compound, space group, system, method, smallest ħω of the three localized C modes in a rigid host lattice [meV], "C vibrational energy ħω (middle of three modes, frozen host lattice) [meV]", energy of the highest of the three local vibrational modes of C in a frozen host lattice [meV]
tetragonal IrO2, No. 136, "carbon trapped by the oxygen vacancy, C next to 3 Ir and 1 O", r2SCAN, 70, 90, 112